| formula | symmetry | system | method | result |
|---|---|---|---|---|
| Ca2ZnGa3Al4 | P-4m2, #115 | neutral gallium-site vacancy (4-fold site), 30-atom supercell, referenced to the pure elements | r2SCAN+D4 | defect formation energy 1.1 eV |
| B5N4P | Imm2 | - | DFT (PBEsol) | energy of formation -0.9 eV per atom |